{"formula": "monoclinic Ga₂O₃", "case": "diffusion of Ga-site Al via Ga vacancies, path: the lowest for long-range travel along one line, charge -3", "xc": "HSE06", "remark": "depends on the cell's size; a rival form or path lies close; not checked against measurements", "activation volume for migration (positive when the barrier increases with pressure) [Å^3]": 6.5, "∂Em/∂ε_biax in the (001) plane, tensile strain positive [meV/%]": -79, "slope of the hopping barrier versus tensile strain for uniaxial loading along [100] [meV/%]": 86}
{"formula": "Si(100)-(2×1) with two H per dimer, one on each dimer atom", "case": "reaction PH2(tBu) → PH(tBu)* + H* (opening one of the surface's Si-Si bonds; PH2(tBu) = (tert-butyl)phosphine), cell footprint 1.18 nm², gas pressure set to 10 Pa", "xc": "transition-state theory on HSE06-D3(BJ)//r2SCAN+rVV10", "remark": "r2SCAN+rVV10 missed its lab check on sticking probabilities", "Arrhenius activation energy for reaction from the adsorbed state (250 °C) [eV]": 1.04, "lg(k/s⁻¹) for the reaction starting from the adsorbed state, 250 °C": 2.1, "log10 of the reverse rate constant in s⁻¹ at 250 °C": 1.1, "log10 of the site-normalised forward rate (s⁻¹) at 250 °C, reverse step neglected": -6.5}
{"formula": "ZnO:B (P63mc, [B] = 1.2×10²¹ cm⁻³, 2.78% of Zn sites)", "case": "periodic neutral impurities, r2SCAN lattice of the undoped host, spin-orbit coupling neglected", "xc": "HSE06 on r2SCAN geometries", "remark": "not checked against measurements", "EF relative to the CB edge (undoped host, equal number of excess electrons, jellium countercharge) [eV]": 1.214}
{"formula": "two-atom system of uncharged C and Cr in free space", "case": "lowest state identified, spin-unrestricted SCF", "xc": "scalar-relativistic Hartree-Fock", "remark": "unlike r2SCAN's", "number of spin-up minus spin-down electrons with the atoms 0.4 Å apart": 2, "number of spin-up minus spin-down electrons with the atoms 0.45 Å apart": 2, "number of spin-up minus spin-down electrons with the atoms 0.9 Å apart": 4, "number of spin-up minus spin-down electrons with the atoms 1.3 Å apart": 4, "number of spin-up minus spin-down electrons with the atoms 1.4 Å apart": 4}
{"formula": "aqueous-phase rupture of the Si–O linkage by H2O in zirconium silicate modeled as the cluster Si(OH)₃-OZr(OH)₃", "case": "associative pathway in pure water, 3 extra explicit H2O", "xc": "PBE0-D3(BJ)/SMD//B3LYP-D4", "remark": "this method missed its lab check; the change with temperature is unreliable; the metal has fewer neighbors than in many solids, so may react far more easily than its film; the metal may hold too few waters; forms with a further bridge, which can be much lower, were left out", "lg(k/s⁻¹) per bond from Eyring theory in pure H2O at 80 °C": 0.9, "lg(k/s⁻¹) per bond from Eyring theory in pure H2O at 160 °C": 2.8}
{"formula": "alpha-quartz SiO₂", "sg": "P3₂21", "case": "native O interstitial (Oᵢ), most stable configuration of each charge state", "xc": "HSE06", "remark": "not checked against measurements", "Ω_rel for q = -1 with EF at the valence-band maximum [Å^3]": 7.8, "charge-state -1 relaxation volume, Fermi level pinned to the conduction band edge [Å^3]": -9.0}
{"formula": "α-Al₂O₃", "sg": "R3̄c", "case": "interstitial Ni (Niᵢ), charge 0, atom: Al with 5 O at 1.77 to 2.05 Å and 1 Ni at 2.15 Å, 2.2 Å from the defect", "xc": "PBEsol ΔSCF on r2SCAN geometries", "remark": "such values missed their lab check, which had only other elements", "Al 2p core-level shift relative to the perfect crystal [eV]": -0.48}
{"formula": "gaseous CuCl(OH)⁺", "case": "triplet, cation of: chloro(hydroxo)copper", "xc": "B2GP-PLYP-D3(BJ)//ωB97X-D3(BJ)", "remark": "the singlet is spin-contaminated, so the true gap is probably about twice this; a ground state's spin is unsure; an electronic state is unsure", "triplet-to-singlet electronic energy change [eV]": -1.00}
{"formula": "a-SiCN:H with 39 at.% H (modeled as Si₃₆N₂₂C₂₈H₅₄)", "case": "reaction Si-C + H2S → Si-SH + H-C of one molecule with one Si-C bond, at one 1.85 Å bond picked as typical, with the attacked Si bonded to 1 H, 1 N and 2 C, and the leaving C to 1 H and 3 Si at angles of 106°, 110° and 116° to the bond, with the molecule beside it, before it reacts", "xc": "r2SCAN+rVV10", "remark": "the glass is a bond-switching model", "Bader charge on Si at the site of attack [e]": 2.82, "net atomic charge of the leaving C from Bader analysis [e]": -2.12, "partial charge (Bader) on the molecule's S [e]": -0.05, "Bader charge on the transferred H atom [e]": -0.03}
{"formula": "one N atom replacing one O atom in a-InGaZnO₄ at a reduced density of 5.53 g/cm³", "case": "charge -1, as a nitride ion, with N bonded to Zn at 1.87 Å, Zn at 1.92 Å, Ga at 1.96 Å, In at 2.13 Å", "xc": "r²SCAN", "remark": "a learned potential made the glass", "highest harmonic frequency from a partial Hessian of the defect atoms only [cm^-1]": 698, "net atomic charge of that N from Bader analysis [e]": -1.54}
{"formula": "CoSi", "sg": "P2₁3", "case": "Sb dopant on a Co site (Sb_Co)", "xc": "r2SCAN + defect scattering theory", "remark": "not checked against measurements; only the initial slope, as a whole at.% may add far less; may not be converged with the cell's size", "residual resistivity increase per at.% of defects, dilute limit [μΩ cm per at.%]": 4210}
{"formula": "β-Si3N4(0001) with 6.0 NH2 and 6.0 NH per nm²", "case": "C atom (in C4H10AlO; bonded to 3 H and Al) of the adsorbed product of the step N-H* + AlMe2(OiPr) → N-AlMe(OiPr)* + CH4, coverage 0.67 per nm²", "xc": "PBEsol ΔSCF on r2SCAN+rVV10 geometries", "remark": "its lab check passed, but had no case like this; the product may have lower forms", "C 1s BE (vs. E_vac of the adsorbate-free surface, one-point calibration to experiment) [eV]": 287.50}
{"formula": "pristine W(110)", "case": "benzotriazole adsorbed, surface cell area 1.13 nm²", "xc": "transition-state theory on rev-vdW-DF2//r2SCAN+rVV10", "remark": "this method missed its lab check on desorption", "molecular desorption activation energy from the local Arrhenius slope at 250 °C [eV]": 3.79, "log10 of the first-order rate constant for molecular desorption in s⁻¹ at 150 °C": -25.4, "log10 of the first-order rate constant for molecular desorption in s⁻¹ at 250 °C": -16.8, "log10 of the first-order rate constant for molecular desorption in s⁻¹ at 350 °C": -10.9, "log10 of the first-order rate constant for molecular desorption in s⁻¹ at 450 °C": -6.7}
{"formula": "gas-phase reaction Ir(EtCp)(cod) → Ir(EtCp) + cod", "case": "cod: 1,5-cyclooctadiene", "xc": "r2SCAN-D4//PBE0-D3(BJ)", "remark": "not checked against measurements", "reaction enthalpy for bond cleavage at 298 K [kJ/mol]": 491.8}
{"formula": "pristine Mo(110)", "case": "Mo(CO)6 adsorbed on a full inhibitor layer of 1,3-dimethylimidazol-2-ylidene (bound by IMe → C5H7N2* + ½ H2; 2.6 per nm²), surface cell area 1.54 nm²", "xc": "r2SCAN+rVV10", "remark": "the adsorbed precursor has a lower state, perhaps behind a barrier", "shortest O–H distance between the molecule and an inhibitor (O in the molecule, H in the inhibitor) [angstrom]": 2.51, "Mo height of the precursor above the pristine layer's top heavy atom [angstrom]": 2.1, "net Bader charge on the adsorbed molecule [e]": -0.19}
{"formula": "aqueous-phase silicon–nitrogen bond scission by HF with H₃O⁺ participation in silicon oxynitride modeled as the Si(OSiH₃)₃-NHSiH₃ cluster", "case": "3 extra explicit H2O, [preassociated etchant] = 1 M, associative mechanism", "xc": "r2SCAN-D4/SMD//B3LYP-D4", "remark": "this method missed its lab check; ωB97M-V's Si-N barriers are far below those from measured etch rates", "Gibbs free energy of activation ΔG‡ at 25 °C for the greatest climb from the reactants or any previously reached minimum [kJ/mol]": 40.0, "decadic logarithm of the Eyring–Polanyi rate per bond in s⁻¹ at 25 °C with the pre-formed etchant complex at 1 mol dm⁻³": 5.8}